Computed values

HfN6TiZr4 (space group #156), V_Zr (q = 0) (site 2 of 4), 36-atom supercell, referenced to the pure elements
functional: DFT-PBEsol
defect formation energy: 3.59 eV

Al2Te3 (space group #148)
functional: SCAN+rVV10
volume: 27.0 Å³/atom

Ir2AlGaO8 (space group Imm2)
functional: DFT-PBEsol
energy of formation: -1.53 eV/atom

Cs2PbCrCl6 (space group I4/m), Bi substituting for Pb, 1 in 4
functional: DFT-PBEsol
density of states within about 0.4 eV of the Fermi level: 0.172 states/eV per atom
spin polarisation near the Fermi level: 98.63 %
net spin moment of the cell: 17 μB
largest spin moment on one atom: 3.547 μB

Ag3Al2Zn4 (space group #12), V_Ag (q = 0) (next to 2 Ag, 4 Al and 6 Zn), calculated in a cell of 36 atoms
functional: HSE03
density of states within about 0.4 eV of the Fermi level: 0.288 states/eV per atom

Cd3In2GeO8 (space group Cm), neutral Li interstitial, 28-atom cell, from the pure elements
functional: WC
remark: doubtful: it includes the strain energy of another functional's geometry
defect formation energy: -1.27 eV

CGe5Sn2 (space group #6), V_Sn (q = 0) (next to 2 C), calculated in a cell of 32 atoms
functional: DFT-r2SCAN
density of states within about 0.4 eV of the Fermi level: 0.222 states/eV per atom

half-Heusler HfPtPb (space group F-43m), (110) surface, 9.1 Å film
functional: DFT-PBEsol
work function: 4.25 eV

AgAuMg2 (space group #225), Ca_Mg, 1/16 substitution
functional: SevenNet-l3i5 (machine-learned potential)
substitution energy: 0.14 eV

RbMgCrF6 (space group P312), Ni substituting for Cr, 1 in 6
functional: r2SCAN+rVV10
remark: doubtful: the moment doesn't fit the electron count, so bands are partly filled on this k-mesh
net spin moment of the cell: 16.79 μB
largest spin moment on one atom: 2.501 μB

ferroelectric LiNbO3, As_Li, 1/8 substitution
functional: DFT-r2SCAN
remark: doubtful: the moment doesn't fit the electron count, so bands are partly filled on this k-mesh
net spin moment of the cell: 0.741 μB
largest spin moment on one atom: 0.129 μB

stannite-type Cu2SiTe4Zn, I_Te, 1/16 substitution
functional: DFT-r2SCAN
lattice constant a: 6.009 Å
lattice constant c: 11.95 Å
mean distance from the doped site to its 4 nearest neighbours: 2.759 Å
change in volume per atom: 1.398 %

Au2GdIn (space group #225)
functional: DFT-r2SCAN
density of states within about 0.2 eV of the Fermi level: 0.386 states/eV per atom
mean Fermi velocity: 8.948 10⁵ m/s
spin polarisation near the Fermi level: -21.74 %
largest spin moment on one atom: 6.825 μB

SeSnTe (space group #62), (110) surface, 7.8 Å thick film
functional: vdW-DF3-opt2
computed band gap: 0.00 eV

Ge3Hf4Mo (space group #15), Zn_Ge (next to 2 Ge and 8 Hf), 1/12 substitution
functional: HISS
density of states within about 0.4 eV of the Fermi level: 0.416 states/eV per atom

AlPd2ScSr (space group #119), (100) surface, 4.3 Å thick film
functional: vdW-DF
density of states within about 0.2 eV of the Fermi level: 0.817 states/eV per atom